Crystal & Space group & Case & Functional & Remark & Result \\
\hline
β-Ga2O3 & C2/m & Pb on Ga's site, octahedral Ga site, charge +1, no free-carrier scattering, 1e20 defects/cm³ & PBEsol (partly with r2SCAN force constants) + T-matrix and Boltzmann transport & the same calculation in r2SCAN missed its lab check on dopants that give free carriers; the longest shear waves are probably too slow & average phonon-defect relaxation rate 1/τ at 1 THz, mass mismatch only 0.45 ns⁻¹ \\
Ga-Zn-O in the amorphous phase (Ga:Zn at. ratio 1:1) & - & O atom (bonded to 1 Ga and 3 Zn; 3.04 Å from the defect) at an O vacancy (charge 0; the missing O was bonded to 2 Ga and 1 Zn; nearest metals Ga at 1.5 Å, Ga at 1.7 Å, Zn at 2.5 Å, Ga at 3.5 Å and Ga at 3.8 Å) & DFT (r2SCAN) & such values missed their lab check; a learned potential made the glass & C_Q (e²qQ/h) of ¹⁷O 2.17 MHz; quadrupolar asymmetry 0.35 \\